Calculated properties

DD-PBE0 on HSE06 geometries predicts that the vacancy-nitrogen pair (V_O–N_O) in m-zirconia (charge 0, spin 1/2, on the O site with 4 Zr at a mean 2.21 Å and the O site with 3 Zr at a mean 2.09 Å, about C1 symmetry, nucleus: Zr with 5 O at 2.06 to 2.29 Å and 1 N at 2.09 Å, 3.48 Å from the atom with the most spin) (remark: not checked against measurements; the sign means little, as η is near 1) has a ⁹¹Zr nuclear quadrupole coupling constant (NQCC) of 43.9 MHz.
PBEsol on HSE06 geometries gives interstitial H next to interstitial H in HfZrO4 in Pc (polar orthorhombic phase, Hf and Zr in alternate (001) planes, charge -1, spin 1/2, about C1 symmetry, nucleus: Zr with 7 O at 2.06 to 2.33 Å and 1 H at 2.22 Å, 3.71 Å from the atom with the most spin) (remark: not checked against measurements; this charge is never the stable one) a ⁹¹Zr nuclear quadrupole coupling constant (NQCC) of -19.4 MHz.